Simulation summary

- Si-I, substitutional platinum atom (Pt_{Si}), charge -1, spin 1/2, about C1 symmetry, nucleus: Si with 4 Si at 2.35 to 2.36 Å, 5.97 Å from the atom with the most spin, mean of 2 alike: r2SCAN on HSE06 geometries (remark: not the lowest state that a search found; the ground state is unsure) net spin on the atom (in its Voronoi cell) 0.033 electrons